First-principles data

1. iPrCpH adsorbed on bare Cu(111), coverage 1.14 per nm², intact: rev-vdW-DF2 shortest adsorbate–surface C–Cu distance 2.32 Å